Calculated properties

## monoclinic Ag2HgGeTe3S (#8)
r2SCAN+SOC results
remark: The undoped crystal's own electrons and holes change the coefficient by 10 μV/K or more up to 10¹⁹ per cm³ at 600 K and up to 10²⁰ at 900 K, and the second set's often at heavier doping and lower temperature too. Those values, of which some even have their sign reversed, hang on the gap, and on giving electrons and holes the same relaxation time. r2SCAN usually makes a gap too narrow. HSE06 gives these bands a gap of 0.62 eV
undoped Seebeck coefficient (third, 300 K): -374 μV/K
undoped Seebeck coefficient (third, 600 K): -215 μV/K
undoped Seebeck coefficient (third, 900 K): -67 μV/K

## TbIr3B2 (P6/mmm), electrons
DFT-HSE06 results
Seebeck coefficient at 600 K (doping 1e+18 per cm³): -10 μV/K
Seebeck coefficient at 600 K (doping 1e+19 per cm³): -10 μV/K
Seebeck coefficient at 600 K (doping 1e+20 per cm³): -10 μV/K
Seebeck coefficient at 600 K (doping 1e+21 per cm³): -10 μV/K

## orthorhombic ZrSn2Se4 (#55)
r2SCAN+rVV10 results
isochoric specific heat at 298 K: 0.261 J/(g K)

## Cs2CeCl6 (P-3m1), holes
HSE06+SOC results
highest power factor over relaxation time (300 K): 12 ×10¹⁰ W/(m K² s)
highest power factor over relaxation time (600 K): 16 ×10¹⁰ W/(m K² s)
highest power factor over relaxation time (900 K): 18 ×10¹⁰ W/(m K² s)

## arsenopyrite (iron arsenic sulfide), p-type conduction
r2SCAN+SOC results
remark: The undoped crystal's own electrons and holes change the coefficient by 10 μV/K or more up to 10¹⁸ per cm³ at 600 K and up to 10²⁰ at 900 K, and the second set's often at heavier doping and lower temperature too. Those values, of which some even have their sign reversed, hang on the gap, and on giving electrons and holes the same relaxation time. r2SCAN usually makes a gap too narrow
Seebeck coefficient at 300 K (doping 1e+18 per cm³): 755 μV/K
Seebeck coefficient at 300 K (doping 1e+19 per cm³): 557 μV/K
Seebeck coefficient at 300 K (doping 1e+20 per cm³): 360 μV/K
Seebeck coefficient at 300 K (doping 1e+21 per cm³): 172 μV/K

## monoclinic dysprosium oxide
DFT-r2SCAN results
static dielectric constant: 21.3
lab value: Dy2O3 (Ia-3): static permittivity 12.1 (polycrystal, 298 K)

## orthorhombic rhodium(III) sulfide (#60), Rh 3d, reference: rhodium, in space group 225
DFT-r2SCAN results
binding energy from the valence band top: 307.98 eV
binding energy shift: 0.78 eV
initial state part of the shift: 0.08 eV
screening part of the shift: 0.69 eV

## hexagonal Tb3CuSiS7 (#173), at 300 K
DFT-r2SCAN results
lattice thermal conductivity (a): 2.0 W/(m K)
lattice thermal conductivity (b): 2.0 W/(m K)
lattice thermal conductivity (c): 2.6 W/(m K)

## monoclinic AgPtF5 (#15)
DFT-HSE06 results
electronic permittivity: 2.87
refractive index: 1.69
birefringence: 0.108
reflectance below the gap: 0.066
electronic polarisability: 10.1 Å³ per formula unit

## monoclinic GaAlTe3 (#9)
r2SCAN+rVV10 and r2SCAN results
largest shear thickness coupling k2: 0.6 %
largest clamped film e31f: 0.13 C/m²
largest harvesting figure: 0.17 GPa

## monoclinic PdP2O6 (#15), mobile electrons
r2SCAN+SOC results
Seebeck coefficient at 600 K (doping 1e+18 per cm³): -768 μV/K
Seebeck coefficient at 600 K (doping 1e+19 per cm³): -569 μV/K
Seebeck coefficient at 600 K (doping 1e+20 per cm³): -371 μV/K
Seebeck coefficient at 600 K (doping 1e+21 per cm³): -176 μV/K

## BaNdFe2O5 (Pmma)
r2SCAN+U and PBEsol+U results
static dielectric constant: 27.8

## trigonal WMo2Se6 (#156)
r2SCAN+rVV10 results
nearest neighbours (Mo–Se): 2.53 Å
nearest neighbours (W–Se): 2.53 Å

## Ca2GaAlO5 (Ima2)
DFT-r2SCAN results
elastic constant (C11): 242 GPa
elastic constant (C12): 143 GPa
elastic constant (C13): 109 GPa
elastic constant (C22): 249 GPa
elastic constant (C23): 52.8 GPa
elastic constant (C33): 264 GPa

## monoclinic InPS4 (#12)
r2SCAN+rVV10 and r2SCAN results
electron Frohlich coupling: 1.33
electron polaron binding: 39 meV
electron polaron mass: 0.78 m_e
mean longitudinal polar phonon: 29 meV

## tetragonal Zr2Ni2InSb (#122), p-type conduction
r2SCAN+SOC results
remark: The undoped crystal's own electrons and holes change the coefficient by 10 μV/K or more up to 10¹⁹ per cm³ at 600 K and up to 10²⁰ at 900 K, and the second set's often at heavier doping and lower temperature too. Those values, of which some even have their sign reversed, hang on the gap, and on giving electrons and holes the same relaxation time. HSE06 gives these bands a gap of 0.58 eV
Seebeck coefficient at 900 K (doping 1e+18 per cm³): -198 μV/K
Seebeck coefficient at 900 K (doping 1e+19 per cm³): -91 μV/K
Seebeck coefficient at 900 K (doping 1e+20 per cm³): 342 μV/K
Seebeck coefficient at 900 K (doping 1e+21 per cm³): 210 μV/K